Calculated properties

Within RPBE on PBEsol geometries, substitutional V on the W site at the 1/2⟨111⟩ edge dislocation in cubic tungsten (W) (Im-3m) (b = 1/2⟨111⟩, line direction ⟨112⟩, slip plane (110), defect spacing of 7.7 Å along the line) (remark: the same calculation in r2SCAN missed its lab check) is found to have an Eb to the dislocation, positive if attractive of 0.37 eV.
A Zn atom (bonded to 3 O and 1 H; to 4 O without the defect; 1.98 Å from the defect) at an O vacancy holding one H (charge +1; as H on metal; the missing O was bonded to 1 In and 3 Zn; nearest metals In at 1.8 Å, Zn at 2.1 Å, Zn at 2.3 Å, Zn at 3.1 Å and Zn at 3.3 Å) in In-Zn-O in the amorphous phase (In:Zn at. ratio 1:1) was studied in HSE06 on r2SCAN geometries (remark: such values missed their lab check; a learned potential made the glass; includes a lasting rearrangement of the glass), where its ⁶⁷Zn quadrupole coupling C_Q (eQV_zz/h) equals -39.1 MHz.
Within HSE06 ΔSCF on r2SCAN geometries, an O atom (neighbours Ga at 1.90 Å (which has 5 O), Zn at 2.05 Å (4 O), Zn at 2.06 Å (4 O), In at 2.16 Å (7 O)) in a-In–Ga–Zn–O with cation ratio In:Ga:Zn = 4:1:1 (undefected host, quenched structure no. 6) (remark: not checked against measurements; a learned potential made the glass) is found to have an oxygen 1s core-level binding energy minus its mean value in the film without defects of -0.05 eV.
An ordered monolayer of the carboxylic acid C11H5F17O2 (R-COOH → RCOO* + H*, R = 1H,1H,2H,2H-perfluorodecyl, H* on a surface anion) on pristine (0001) surface of hexagonal La2O3 (2.99 × 10¹⁴ molecules/cm², 2 per cell) was studied in rev-vdW-DF2 (remark: this kind of calculation missed its lab check; includes a rearrangement of the surface), where its d_SAM (top uncoated-surface atom to top adsorbate atom, excl. H) equals 12.8 angstrom.
A Zn atom (bonded to 4 O; 3.87 Å from the defect) at interstitial H (charge -1; as a hydroxyl; nearest metals Zn at 2.3 Å, Zn at 2.4 Å, Ga at 2.6 Å, Zn at 2.9 Å and Ga at 2.9 Å) in amorphous Ga-Zn oxide (Ga:Zn = 1:1) was studied in r2SCAN (remark: not checked against measurements; a learned potential made the glass; metals trap two of the electrons; includes a lasting rearrangement of the glass; without the cell's charged background, about 0.2 eV higher per unit of positive charge; with the core hole its sign may differ), where its Zn 1s binding energy shift in the initial-state approximation, relative to the Zn mean in the pristine film equals -0.49 eV and its Zn 1s binding energy shift without final-state effects, relative to the same atom in the absence of the defect equals -0.17 eV.
the reaction Ni(C2H5)Cl* → Ni(C2H4)Cl* + H* on Al-terminated NiAl(100) was studied in r2SCAN+rVV10//rev-vdW-DF2 (remark: the same calculation in rev-vdW-DF2 missed its lab check; the barrier may be too low, as DFT didn't follow the whole path), where its intrinsic activation energy of the surface step, from the adsorbed reactant equals 0.23 eV.
Within r2SCAN, B on Si's site in Si2N2O (Cmc21) (charge +1, C1 symmetry, atom: the defect's B, with 1 O and 3 N as neighbours) is found to have a largest principal self-force constant with all other atoms frozen of 22.2 eV/Å², a self-force constant along the middle principal axis with the rest of the lattice frozen of 16.0 eV/Å² and an on-site IFC (softest axis, other atoms fixed) of 14.7 eV/Å².
Within RPBE//r2SCAN+rVV10, the etch reaction ZnCl2(s) + 2 Htfac(g) → Zn(tfac)2(g) + 2 HCl(g) (tfac = trifluoroacetylacetonate) of bulk ZnCl2 (Pna21) (remark: only r2SCAN+rVV10 has a lab check's verdict) is found to have an overall reaction energy, normalised to the number of atoms removed of 1.09 eV.
Within r2SCAN+rVV10//rev-vdW-DF2, TiCpCl3 adsorbed on Al-terminated Al3Ti(110) precovered with 7.1 CH3 per nm² (supercell area of 1.4 nm²) (remark: the same calculation in rev-vdW-DF2 missed its lab check on clean surfaces; an adsorbed state may be short-lived; the layer has a lower arrangement that the search missed; the layer is metastable) is found to have an adsorption energy ΔE_ads (exothermic negative) of -0.50 eV.
The Hf_Al-V_N associate in 2H-aluminum nitride (charge -1, spin 1/2, about C1 symmetry, nucleus: Al with 3 N at 1.93 to 1.95 Å, 2.83 Å from the atom with the most spin) was studied in r2SCAN on HSE06 geometries, where its ²⁷Al quadrupolar coupling constant equals -5.17 MHz and its N↑ − N↓ in the atom's Voronoi cell equals 0.166 electrons.
Li on Zn's site next to a vacancy of Se in zinc-blende ZnSe (F-43m) (charge -1, atom: Li with 3 Se at 2.47 Å, part of the defect) was studied in HSE06 ΔSCF on r2SCAN geometries (remark: such values missed their lab check, which had only other elements), where its Li 1s binding energy minus that of lithium substituting for zinc in charge state -1 equals 0.91 eV.
thermal ALD of NiSi2 from bis(ethylcyclopentadienyl)nickel with subsequent Si2H6 doses, on the (111) face of NiSi2 terminated by Si (doses: 10 Pa for 2 s then 100 Pa for 10 s, with 5 s purges) was studied in a mean-field microkinetic model on optB88-vdW//rev-vdW-DF2 (worse than guessing on published processes) (remark: this model missed its lab check; growth from the precursor alone may be false; the model has no sink for the precursor's carbon, so any that stays limits growth; saturation is unsure, as dense layers rebuild the surface; unlimited, CVD-like growth from an endless supply of gas; the amount may depend on the film's assumed reach), where its net Ni GPC at 200 °C equals 20 atoms/nm², its net Si GPC at 200 °C equals 40 atoms/nm², its net Ni GPC at 300 °C equals 230 atoms/nm² and its net Si GPC at 300 °C equals 330 atoms/nm².
Within LAK on r2SCAN geometries, an O atom (bonded to 3 In and 1 Ga; 3.21 Å from the defect) at interstitial H (charge -1; as H on metal; nearest metals In at 1.8 Å, In at 1.9 Å, In at 3.0 Å, In at 3.1 Å and In at 3.1 Å) in In-Ga-O in the amorphous phase (In:Ga at. ratio 3:1) (remark: such values missed their lab check; a learned potential made the glass; usually not the lowest form at this charge) is found to have a NQCC C_Q for ¹⁷O of 1.43 MHz.
Within PBEsol on r2SCAN geometries, F on O's site (2.1 Å into the amorphous Al2O3 from the electrode's outer plane; nearest its centre are F at 0.0 Å, Al at 1.9 Å and Ta at 2.2 Å) in a stack of amorphous Al2O3 between TaN(001) electrodes with 4.8 more O per nm² (remark: atoms' shifts narrowly missed their lab check; one small model of the interface; the stack has a lower, rebuilt form) is found to have an initial-state Al 2p XPS shift produced by the defect at a single atomic site 3.1 Å from its center of 0.13 eV, an initial-state N 1s XPS shift produced by the defect at a single atomic site 3.2 Å from its center of 0.02 eV and an initial-state O 1s XPS shift produced by the defect at a single atomic site 3.2 Å from its center of 0.00 eV.
The band of the symmetric Mo-C stretch of CH3 bonded to three Mo (one mode per cell) at the reacting site after the step AlMe2(OiPr) → AlMe(OiPr)* + Me* on bare Mo(110) (1.1 nm² cell) was studied in rev-vdW-DF2 (remark: such values missed their lab check in r2SCAN+rVV10; the product may have lower forms), where its wave number (harmonic) equals 394 cm-1.
The recoil ejection of Cl from the surface of pristine Al(111) after an uptake of 14.5 Cl atoms nm⁻² (kick along the outward normal to the Cl atom, which has 1 Cl-Al bond to the surface and is outermost, 0.83 nm² cell at 0 K, one trajectory after a recoil of 4.307 eV, the departing fragment being the kicked atoms with any ligands that hung on them, less any that have broken away) was studied in r2SCAN molecular dynamics, where its sum of the atomic-sphere magnetic moments of the departing fragment at 10.69 fs equals 0.00 Bohr magnetons, its sum of the atomic-sphere magnetic moments of the departing fragment at 23.99 fs equals 0.00 Bohr magnetons, its sum of the atomic-sphere magnetic moments of the departing fragment at 41.52 fs equals 0.00 Bohr magnetons, its sum of the atomic-sphere magnetic moments of the departing fragment at 165.02 fs equals 0.00 Bohr magnetons, its sum of the atomic-sphere magnetic moments of the departing fragment at 212.95 fs equals 0.00 Bohr magnetons and its sum of the atomic-sphere magnetic moments of the departing fragment at 229.14 fs equals 0.00 Bohr magnetons.
an MFM capacitor at 0 V (ferroelectric: Pca21 Hf0.5Zr0.5O2 (111), both electrodes: Pt (111)) (6 cation planes thick, ordered alloy, fcc Pt strained to fit the film, abrupt single-domain model, polarization counted from cubic fluorite, with 1/2 O added and 1/2 H added for each outermost cation at its top interface, polarized away from the top interface) was studied in r2SCAN+rVV10 (remark: not checked against measurements; an electrode reconstructed), where its Pz(film center)/Pz(bulk) equals 78 %.
Within harmonic transition-state theory on rev-vdW-DF2, the reaction CH3OH* → CH3O* + H* on Rh(111) precovered with 1.3 acac per nm² (1.57 nm² cell, acac: acetylacetonate) (remark: this method missed its lab check on clean surfaces' barriers; any barrier to entering the layer is left out) is found to have a log10(sr) at 300 °C, with sr the reactive sticking coefficient without blocking by the layer of -3.1.
an interfacial N-vacancy–H complex in the coherently strained Al0.25Ga0.75N/GaN(0001) heterostructure (1.6 Å into the Al0.25Ga0.75N from interface 2, the N face, (000-1), of GaN against Al0.25Ga0.75N) was studied in r2SCAN (remark: one site in one model; a metastable level in HSE06; the passivant doesn't stay bonded at the defect; the same calculation in HSE06 missed its lab check), where its energy of the +2/+1 transition level relative to the valence-band edge of GaN equals 1.82 eV.
Within HSE06, the Ir_Zr defect in monoclinic zirconia (μ_tot(q = -1) = 0 μB, μ_tot(q = -2) = 1 μB) (remark: a lower electronic state was found; one charge is never the lowest (negative U); the host also self-traps holes; such energies were too low in their lab check) is found to have a vertical emission energy for radiative capture of a hole by the defect in charge state -2 of 1.46 eV.
Within HSE06 at r2SCAN's lattice, La on Hf's site next to Si on Hf's site in HfSiO4 (I41/amd) (charge -2, C1 symmetry) is found to have an average Si–O bond length over 3 bonds to the defect Si of 1.734 angstrom.
The ligand transfer F* + Al(C2H5)3 → C2H5* + AlF(C2H5)2, which hands C2H5 to a top In atom (originally bonded to 3 O and 3 F) on surface-fluorinated bixbyite In2O3(111) (F coverage: 3.4 atoms/nm²) (1.78 nm² supercell) was studied in r2SCAN+rVV10, where its Bader charge of the reacting In at the TS equals 1.79 e, its Bader charge of the reacting F at the TS equals -0.90 e, its Bader charge of the reacting Al at the TS equals 2.41 e and its Bader charge of the reacting C at the TS equals -0.54 e.
Within HSE06, the Hg_Sn defect in rutile tin dioxide (P4_2/mnm) (μ_tot(q = 0) = 2 μB, μ_tot(q = -1) = 1 μB) (remark: such energies were too low in their lab check) is found to have a vertical emission energy for radiative capture of an electron by the defect in charge state 0 of 0.49 eV, a vertical electron photoionization energy of the defect in charge state -1 of 2.03 eV, a vertical emission energy for radiative capture of a hole by the defect in charge state -1 of 0.83 eV and a vertical photoionisation energy for hole release from charge state 0 of 2.37 eV.
The N_O-V_Zn associate in monoclinic IGZO (InGaZnO4) (P2/m) (cation-ordered structure, O site coordinated by 2 Ga + 2 Zn, average distance 1.99 Å, total magnetic moment 1 μB for q = +2 and 2 μB for q = +1, metastable configuration for q = +2) was studied in HISS + one-dimensional multiphonon theory with HSE06 coupling (remark: the same atoms are lower as another defect; such values missed their lab check badly, and real capture can be far faster), where its σp (direct multiphonon, 300 K, q = +1) equals 2.6e-18 cm².